First-principles data

crystal & case & theory & Wiberg bond index of the Si–P bond to the leaving group & IAO-derived charge of the silicon center [e] & net atomic charge of the leaving P from IAO population analysis [e] & HOMO level [eV] & LUMO level (possibly a diffuse orbital) [eV] \\
\hline
SiH$_2$(OH)-PH$_2$ dissolved in water & before any attack on the bond shown by the dash & ωB97M-V/SMD//B3LYP-D4 & 0.98 & 1.01 & -0.17 & -9.436 & 1.012 \\